We ran rev-vdW-DF2 on the TS for inward diffusion of B at Mo(110) (1.8 boron atoms nm⁻², on the path linking the energetically preferred surface and subsurface (to 2.15 Å depth) positions) and found that its lower frequency of the two B modes orthogonal to the reaction coordinate in a rigid host is 496 1/cm and its vibrational wavenumber of B in the frozen host (upper of two modes normal to the path) is 621 1/cm.

We ran rev-vdW-DF2 on the transition state for diffusion of B into the Si-terminated C54-TiSi2(111) surface (axes a < b < c, 1.5 B atoms/nm², between its most stable site up to 2.15 Å deep and that 2.15 to 4.3 Å deep) (remark: the clean surface is partly reconstructed) and found that its lower frequency of the two B modes orthogonal to the reaction coordinate in a rigid host is 366 1/cm and its vibrational wavenumber of B in the frozen host (upper of two modes normal to the path) is 779 1/cm.

When the transition state for diffusion of B into the Cu(111) surface (2.0 B atoms/nm², between its most stable site on the surface and that up to 2.15 Å deep) is calculated with rev-vdW-DF2, the lower frequency of the two B modes orthogonal to the reaction coordinate in a rigid host is 308 1/cm and the vibrational wavenumber of B in the frozen host (upper of two modes normal to the path) is 734 1/cm.

When atomic B on the Ru/Si-terminated CsCl-type RuSi(110) surface (most favorable site, 1.4 B atoms nm⁻²) is calculated with rev-vdW-DF2, the lowest of the three vibrational frequencies of B (host atoms fixed) is 247 1/cm, the middle of three vibrational eigenfrequencies with only the B atom free to move is 547 1/cm and the frequency ν of the stiffest of the three localized B modes with the host held fixed is 836 1/cm.